First-principles data

Task: estimate the PBEsol result for the (001) surface of TaTi4C5 [I4/m] (6.5 Å film).
Answer: DOS within ~0.2 eV of E_F 0.204 states/eV per atom

Task: estimate the r2SCAN result for Sn_Y in scheelite-type yttrium orthovanadate (1 in 4).
Answer: a-axis lattice constant 5.000 angstrom, lattice constant c 11.14 angstrom, average distance from the impurity site to the 8 nearest atoms 2.309 angstrom and relative change in mean atomic volume -1.599 %

Q: What does mBEEF give for Hg substituting for Ga in Cr3GaN [R-3m] (1 in 7) (remark: doubtful: it includes the strain energy of another functional's geometry)?
A: The substitutional energy is 1.4 eV.

Q: What does HSE06 give for Mg8Au2Cu4AlGa [No. 10]?
A: The heat of formation is -0.2 eV/atom.

Q: What does LDA give for the (110) surface of pyrite PdN2 [Pa-3] (5.1 Å film)?
A: The computed band-gap energy is 0.0 eV.

Task: estimate the PBEsol result for Zr_Fe in epsilon-iron (1 in 36) (remark: doubtful).
Answer: DOS within ~0.4 eV of E_F 1.280 states/eV per atom, degree of spin polarisation around E_F -1.34 % and largest local magnetic moment (spin contribution) 1.078 Bohr magnetons

Q: What does r2SCAN give for the (001) surface of Co5Pt6Ni [No. 71] (5.6 Å film)?
A: The magnetic moment per atom is 1.2 μB/atom.

Q: What does r2SCAN give for IrCoNi2Al4 [No. 166]?
A: The a-axis lattice constant is 4.112 angstrom and the lattice constant c is 20.14 angstrom.

Task: estimate the HSE06 result for a neutral Se-on-S antisite in Li4SSe [P4/mmm] (48-atom cell, from the pure elements) (remark: doubtful: it includes the strain energy of another functional's geometry).
Answer: E_f 0.1 eV

Q: What does r2SCAN give for the (010) surface of Ba2SrAg [Pnma] (16.6 Å film)?
A: The DOS within ~0.2 eV of E_F is 1.369 states/eV per atom.

Q: What does DD-r²SCANH give for In8PoS7Se4 [No. 8] (close pair)?
A: The computed widest DOS gap near the Fermi level E_F is 2.467 eV and the computed gap between the highest occupied and lowest unoccupied levels is 2.467 eV.

Task: estimate the MACE-MPA-0 (machine-learned potential) result for CaFeC [P4/nmm].
Answer: bulk elastic modulus 61 GPa

Task: estimate the PBEsol result for PdGa3Sn [No. 11].
Answer: elastic-constant Debye temperature T_D 215.6 K

Q: What does HSE06 give for the (001) surface of AuAsTe [C2/m] (11.8 Å film)?
A: The computed band-gap energy is 0.0 eV.

Q: What does rev-vdW-DF2 give for the (100) surface of TiW2 [I4/mmm] (11.0 Å film)?
A: The electron work function is 4.0 eV.

Q: What does SOGGA give for the (100) surface of Pt2CuZn [I4/mmm] (4.0 Å film)?
A: The DOS within ~0.2 eV of E_F is 0.662 states/eV per atom.

Q: What does PBEsol give for HfZr5GaBi2 [No. 38]?
A: The V/N is 22 A^3/atom.

Q: What does LDA give for Sn4SeS3Te4 [No. 8] (remark: doubtful: it relaxed to a cell whose proportions differ from the given one's by over 8%)?
A: The V/N is 27 A^3/atom.

Task: estimate the rVV10 result for LaBrI2 [No. 63].
Answer: lowest zone-center optical phonon frequency (negative if imaginary) 47.45 cm-1

Q: What does HISS give for Fe3PtNi4 [No. 166] (remark: doubtful: the run may have ended in a false, metastable or unconverged electronic or spin state)?
A: The DOS within ~0.4 eV of E_F is 0.281 states/eV per atom, the degree of spin polarisation around E_F is -45.07 % and the largest local magnetic moment (spin contribution) is 3.352 Bohr magnetons.

Task: estimate the LDA result for Rb2VBr6 [Fm-3m].
Answer: DOS within ~0.4 eV of E_F 0.428 states/eV per atom, degree of spin polarisation around E_F 94.74 % and largest local magnetic moment (spin contribution) 1.046 Bohr magnetons

Task: estimate the BLYP result for Zr substituting for Y in YCu4 [Fmmm] (1 in 6).
Answer: DOS within ~0.4 eV of E_F 0.461 states/eV per atom

Task: estimate the OFR2 result for a neutral S interstitial in K2HSBr [P21/m] (40-atom cell).
Answer: computed widest DOS gap near the Fermi level E_F 2.852 eV and computed gap between the highest occupied and lowest unoccupied levels 2.852 eV

Q: What does HISS give for Pb2Sn2S3Te [No. 2] (remark: doubtful)?
A: The orientationally averaged effective hole mass (harmonic average) is 0.100 m0.